First-principles data

| crystal | symmetry | case | method | result | measured |
|---|---|---|---|---|---|
| Pt2 Se10 Ta2 Ti1 | #8 | sheet, 1 layer thick | r²SCAN+D3(BJ) | cleavage energy E_cl 0.44 J/m^2 | - |
| Co3 Ir1 Si2 | #26 | neutral missing Si atom (10-fold site), 24 atoms per supercell | SOGGA | N(E) within ~0.4 eV of E_F 1.033 states/eV per atom; spin polarization ratio near the Fermi energy -29.91 %; total spin magnetic moment of the cell 9.696 μ_B; largest on-site spin moment 1.229 μ_B | - |
| Fr1 Na2 P1 | #59 | - | DD-RSH-CAM | calculated widest band gap in the vicinity of the Fermi level 0.827 eV; calculated energy gap between occupied and unoccupied states 0.827 eV | - |
| Pd2AuTe6 | P-31m | - | PBEsol | N(E) within ~0.4 eV of E_F 0.526 states/eV per atom | - |
| CrPd2O6 | - | neutral Cr-on-Pd antisite in a sheet, 27-atom cell | HSEsol | calculated energy gap between occupied and unoccupied states 1.550 eV; total spin magnetic moment of the cell 8 μ_B; largest on-site spin moment 2.065 μ_B | - |
| MgZn3Se4 | P-43m | neutral Se vacancy, 32-atom cell | GW (G0W0@r²SCAN) | calculated widest band gap in the vicinity of the Fermi level 3.079 eV; calculated energy gap between occupied and unoccupied states 3.079 eV | - |
| ZrAuIn | P-62m | (10-10) surface, 18.7 Å film | BEEF-vdW | workfunction 4.13 eV | - |
| TaO2F | Imma | - | HSE06 | calculated widest band gap in the vicinity of the Fermi level 4.090 eV; calculated energy gap between occupied and unoccupied states 4.090 eV | TaO2F (Pm-3m): optical gap = 4.1 eV (powder, diffuse reflectance) |